Simulation summary

## H5 Ru1 Y1 [Immm, orthorhombic], 99Ru Mössbauer effect
r2SCAN meta-GGA results
ruthenium isomer shift referenced to metallic ruthenium: -0.24 mm/s
nuclear quadrupole coupling constant of ruthenium: 2.01 mm/s
ruthenium electric field gradient (V_zz): 26.0 ×10²¹ V/m²
EFG asymmetry parameter η at the Ru site: 0.24

## Bi2 Ru1 Sc3 Zr3 [P-62m, hexagonal], 99Ru Mössbauer effect
r2SCAN meta-GGA results
ruthenium isomer shift referenced to metallic ruthenium: 0.28 mm/s
nuclear quadrupole coupling constant of ruthenium: 0.73 mm/s
ruthenium electric field gradient (V_zz): 9.45 ×10²¹ V/m²
EFG asymmetry parameter η at the Ru site: 0.00

## La3 Pd2 Ru1 [P4/mmm, tetragonal], 99Ru Mössbauer effect
r2SCAN meta-GGA results
ruthenium isomer shift referenced to metallic ruthenium: -0.01 mm/s
nuclear quadrupole coupling constant of ruthenium: 0.17 mm/s
ruthenium electric field gradient (V_zz): 2.14 ×10²¹ V/m²
EFG asymmetry parameter η at the Ru site: 0.00

## B2 Ru2 Y1 [Fddd, orthorhombic], 99Ru Mössbauer effect
r2SCAN meta-GGA results
ruthenium isomer shift referenced to metallic ruthenium: 0.02 mm/s
nuclear quadrupole coupling constant of ruthenium: 0.83 mm/s
ruthenium electric field gradient (V_zz): 10.7 ×10²¹ V/m²
EFG asymmetry parameter η at the Ru site: 0.72

## Ge2 La1 Ru1 Si1 [I4mm, tetragonal], 99Ru Mössbauer effect
r2SCAN meta-GGA results
ruthenium isomer shift referenced to metallic ruthenium: -0.27 mm/s
nuclear quadrupole coupling constant of ruthenium: -0.14 mm/s
ruthenium electric field gradient (V_zz): -1.80 ×10²¹ V/m²
EFG asymmetry parameter η at the Ru site: 0.00

## Al1 Ru1 Sc4 [F-43m, cubic], 99Ru Mössbauer effect
r2SCAN meta-GGA results
ruthenium isomer shift referenced to metallic ruthenium: 0.29 mm/s
nuclear quadrupole coupling constant of ruthenium: 0.45 mm/s
ruthenium electric field gradient (V_zz): 5.81 ×10²¹ V/m²
EFG asymmetry parameter η at the Ru site: 0.00

## 6H-perovskite Ba3LuRu2O9, 99Ru Mössbauer effect
r2SCAN meta-GGA results
ruthenium isomer shift referenced to metallic ruthenium: -0.08 mm/s
nuclear quadrupole coupling constant of ruthenium: -0.72 mm/s
ruthenium electric field gradient (V_zz): -9.30 ×10²¹ V/m²
EFG asymmetry parameter η at the Ru site: 0.00

## Co1 La8 Ni2 Ru1 [P2/m, monoclinic], 99Ru Mössbauer effect
r2SCAN meta-GGA results
ruthenium isomer shift referenced to metallic ruthenium: 0.38 mm/s
nuclear quadrupole coupling constant of ruthenium: 0.60 mm/s
ruthenium electric field gradient (V_zz): 7.70 ×10²¹ V/m²
EFG asymmetry parameter η at the Ru site: 0.70

## Fe1 Ga1 Ru2 [Fm-3m, cubic], 99Ru Mössbauer effect
r2SCAN meta-GGA results
ruthenium isomer shift referenced to metallic ruthenium: -0.39 mm/s
nuclear quadrupole coupling constant of ruthenium: 0.05 mm/s
ruthenium electric field gradient (V_zz): 0.68 ×10²¹ V/m²
EFG asymmetry parameter η at the Ru site: 0.00

## Ir2 Ru1 Zn1 [P4/mmm, tetragonal], 99Ru Mössbauer effect
r2SCAN meta-GGA results
ruthenium isomer shift referenced to metallic ruthenium: -0.10 mm/s
nuclear quadrupole coupling constant of ruthenium: -0.31 mm/s
ruthenium electric field gradient (V_zz): -4.04 ×10²¹ V/m²
EFG asymmetry parameter η at the Ru site: 0.00

## Ca1 Ga2 Ir1 Ru1 [P4/nmm, tetragonal], 99Ru Mössbauer effect
r2SCAN meta-GGA results
ruthenium isomer shift referenced to metallic ruthenium: -0.33 mm/s
nuclear quadrupole coupling constant of ruthenium: 0.06 mm/s
ruthenium electric field gradient (V_zz): 0.81 ×10²¹ V/m²
EFG asymmetry parameter η at the Ru site: 0.00

## Ba3 O9 Ru2 Ta1 [P6_3/mmc, hexagonal], 99Ru Mössbauer effect
r2SCAN meta-GGA results
ruthenium isomer shift referenced to metallic ruthenium: -0.41 mm/s
nuclear quadrupole coupling constant of ruthenium: 1.16 mm/s
ruthenium electric field gradient (V_zz): 14.9 ×10²¹ V/m²
EFG asymmetry parameter η at the Ru site: 0.00

## Ge2 Ru1 [C2/m, monoclinic], 99Ru Mössbauer effect
r2SCAN meta-GGA results
ruthenium isomer shift referenced to metallic ruthenium: -0.46 mm/s
nuclear quadrupole coupling constant of ruthenium: 0.65 mm/s
ruthenium electric field gradient (V_zz): 8.45 ×10²¹ V/m²
EFG asymmetry parameter η at the Ru site: 0.91

## As2 Co1 Ru1 Sr1 [I-4m2, tetragonal], 99Ru Mössbauer effect
r2SCAN meta-GGA results
ruthenium isomer shift referenced to metallic ruthenium: -0.43 mm/s
nuclear quadrupole coupling constant of ruthenium: 0.12 mm/s
ruthenium electric field gradient (V_zz): 1.52 ×10²¹ V/m²
EFG asymmetry parameter η at the Ru site: 0.00

## YZrRuIr [P4mm], 99Ru Mössbauer spectrum
r2SCAN meta-GGA results
ruthenium isomer shift referenced to metallic ruthenium: -0.11 mm/s
nuclear quadrupole coupling constant of ruthenium: 0.20 mm/s
ruthenium electric field gradient (V_zz): 2.60 ×10²¹ V/m²
EFG asymmetry parameter η at the Ru site: 0.00

## Al4 La1 Pd2 Ru1 [R-3m, rhombohedral], 99Ru Mössbauer effect
r2SCAN meta-GGA results
ruthenium isomer shift referenced to metallic ruthenium: -0.43 mm/s
nuclear quadrupole coupling constant of ruthenium: 0.03 mm/s

## In1 Pd1 Ru1 Zr1 [F-43m, cubic], 99Ru Mössbauer effect
r2SCAN meta-GGA results
ruthenium isomer shift referenced to metallic ruthenium: -0.36 mm/s
nuclear quadrupole coupling constant of ruthenium: 0.00 mm/s

## CaRuGa5 [P4/mmm], 99Ru Mössbauer spectrum
r2SCAN meta-GGA results
ruthenium isomer shift referenced to metallic ruthenium: -0.32 mm/s

## La5Ru2Sn [I4/mcm], 99Ru Mössbauer spectrum
r2SCAN meta-GGA results
ruthenium isomer shift referenced to metallic ruthenium: 0.21 mm/s
nuclear quadrupole coupling constant of ruthenium: -0.16 mm/s
ruthenium electric field gradient (V_zz): -2.11 ×10²¹ V/m²
EFG asymmetry parameter η at the Ru site: 0.42

## Pd2 Ru1 Te2 [Ibam, orthorhombic], 99Ru Mössbauer effect
r2SCAN meta-GGA results
ruthenium isomer shift referenced to metallic ruthenium: -0.55 mm/s
nuclear quadrupole coupling constant of ruthenium: -0.29 mm/s
ruthenium electric field gradient (V_zz): -3.80 ×10²¹ V/m²
EFG asymmetry parameter η at the Ru site: 0.71

## Rh1 Ru1 Se4 Ti1 [Cm, monoclinic], 99Ru Mössbauer effect
r2SCAN meta-GGA results
ruthenium isomer shift referenced to metallic ruthenium: -0.69 mm/s
nuclear quadrupole coupling constant of ruthenium: 0.38 mm/s
ruthenium electric field gradient (V_zz): 4.96 ×10²¹ V/m²
EFG asymmetry parameter η at the Ru site: 0.41

## Y4RuIn3 [P4/mmm], 99Ru Mössbauer spectrum
r2SCAN meta-GGA results
ruthenium isomer shift referenced to metallic ruthenium: -0.15 mm/s
nuclear quadrupole coupling constant of ruthenium: 0.29 mm/s
ruthenium electric field gradient (V_zz): 3.71 ×10²¹ V/m²
EFG asymmetry parameter η at the Ru site: 0.00

## Mg2 Ru1 Si1 [P6_3/mmc, hexagonal], 99Ru Mössbauer effect
r2SCAN meta-GGA results
ruthenium isomer shift referenced to metallic ruthenium: -0.17 mm/s
nuclear quadrupole coupling constant of ruthenium: -0.49 mm/s
ruthenium electric field gradient (V_zz): -6.32 ×10²¹ V/m²
EFG asymmetry parameter η at the Ru site: 0.00

## Co1 Ir1 Ru1 [Imm2, orthorhombic], 99Ru Mössbauer effect
r2SCAN meta-GGA results
ruthenium isomer shift referenced to metallic ruthenium: -0.04 mm/s
nuclear quadrupole coupling constant of ruthenium: -0.10 mm/s
ruthenium electric field gradient (V_zz): -1.32 ×10²¹ V/m²
EFG asymmetry parameter η at the Ru site: 0.24

## Ru1 Sn2 Y3 [Pnma, orthorhombic], 99Ru Mössbauer effect
r2SCAN meta-GGA results
ruthenium isomer shift referenced to metallic ruthenium: -0.19 mm/s
nuclear quadrupole coupling constant of ruthenium: 1.07 mm/s
ruthenium electric field gradient (V_zz): 13.8 ×10²¹ V/m²
EFG asymmetry parameter η at the Ru site: 0.34

## Ga3 Ru1 Y3 [C2/m, monoclinic], 99Ru Mössbauer effect
r2SCAN meta-GGA results
ruthenium isomer shift referenced to metallic ruthenium: -0.29 mm/s
nuclear quadrupole coupling constant of ruthenium: -0.50 mm/s
ruthenium electric field gradient (V_zz): -6.44 ×10²¹ V/m²
EFG asymmetry parameter η at the Ru site: 0.18

## Ag1 La4 Ru1 [C2/c, monoclinic], 99Ru Mössbauer effect
r2SCAN meta-GGA results
ruthenium isomer shift referenced to metallic ruthenium: 0.32 mm/s
nuclear quadrupole coupling constant of ruthenium: -0.68 mm/s
ruthenium electric field gradient (V_zz): -8.83 ×10²¹ V/m²
EFG asymmetry parameter η at the Ru site: 0.54

## Zr2RuAg [P4/mmm], 99Ru Mössbauer spectrum
r2SCAN meta-GGA results
ruthenium isomer shift referenced to metallic ruthenium: 0.04 mm/s
nuclear quadrupole coupling constant of ruthenium: -0.05 mm/s
ruthenium electric field gradient (V_zz): -0.61 ×10²¹ V/m²
EFG asymmetry parameter η at the Ru site: 0.00

## Li2 O6 Pa1 Ru1 [R-3, rhombohedral], 99Ru Mössbauer effect
r2SCAN meta-GGA results
ruthenium isomer shift referenced to metallic ruthenium: 0.06 mm/s
nuclear quadrupole coupling constant of ruthenium: -0.03 mm/s
ruthenium electric field gradient (V_zz): -0.34 ×10²¹ V/m²
EFG asymmetry parameter η at the Ru site: 0.69

## B2 PuRu, 99Ru Mössbauer effect
r2SCAN meta-GGA results
ruthenium isomer shift referenced to metallic ruthenium: -0.03 mm/s
nuclear quadrupole coupling constant of ruthenium: 0.00 mm/s

## Ru2 Zn1 Zr1 [P4/mmm, tetragonal], 99Ru Mössbauer effect
r2SCAN meta-GGA results
ruthenium isomer shift referenced to metallic ruthenium: -0.31 mm/s
nuclear quadrupole coupling constant of ruthenium: -0.55 mm/s
ruthenium electric field gradient (V_zz): -7.08 ×10²¹ V/m²
EFG asymmetry parameter η at the Ru site: 0.30

## Ge2 Ru2 Tm1 [I4/mmm, tetragonal], 99Ru Mössbauer effect
r2SCAN meta-GGA results
ruthenium isomer shift referenced to metallic ruthenium: -0.45 mm/s
nuclear quadrupole coupling constant of ruthenium: 0.35 mm/s
ruthenium electric field gradient (V_zz): 4.51 ×10²¹ V/m²
EFG asymmetry parameter η at the Ru site: 0.00